First-principles data

vacuum-separated ZrO₂ (-111) slab containing 6 cation layers and constructed from the monoclinic structure (space group P21/c), bare, 1 Sn_Zr per 44 Å² cell, dopants in the surface cation layer by one-shot HSE06 on r2SCAN+rVV10 orbitals and geometries (remark: the same calculation in r2SCAN+rVV10 missed its lab check) → segregation energy from the film's middle (negative if favorable) -0.320 eV per Sn